Calculated properties

HfNbSi$_{3}$Ta (I4mm) by SCAN (remark: doubtful: it includes the strain energy of another functional's geometry) => E$_{form}$ -0.21 eV per atom
HfNbSn2S8 (Cm), -1% biaxial strain in the (100) plane by PBE+D3(BJ) => electronic density of states near the Fermi level (within about 0.4 eV) 0.213 states/eV per atom, strain energy per atom 2.020 meV/atom, average in-plane stress (tensile positive) -1.415 GPa
Br$_{3}$ClMg$_{2}$, ultrathin sheet by r²SCAN => electron affinity 2.77 eV
CdO$_{2}$Pb, ultrathin sheet, -1% biaxial strain in its plane by rev-vdW-DF2 => m$_{e}$* 0.84 m_e